Calculated properties

According to r2SCAN, FeCoAs [P6̄2m, No. 189] has a transport spin polarization (negative if minority spins dominate) of 0.00 %, a lowest Drude plasma frequency in any crystal direction of 0.89 eV, an intraband plasma frequency maximised over crystal directions of 1.19 eV, a resistivity–mean free path product of 70.5 10⁻¹⁶ Ω m², a resistivity–mean free path product along the most favorable axis of 61.2 10⁻¹⁶ Ω m² and a ρ × λ (worst-case axis) of 101.8 10⁻¹⁶ Ω m².
At the r2SCAN level, TiO₂(B) shows a computed E_gap of 3.2 eV. When it is measured, the band gap is 3.0 eV (TiO2 (B), n-type).